H(i) in α-BeO (in the q = -1 charge state) was studied in HSE06 (partly with r²SCAN force constants) + T-matrix (remark: not checked against measurements; the defect's scattering is probably a little low; a charged defect's resonance can depend on the cell's size), where its lowest resonant phonon-scattering frequency, sharp or broad, from the scattering phase shifts equals 9.6 THz.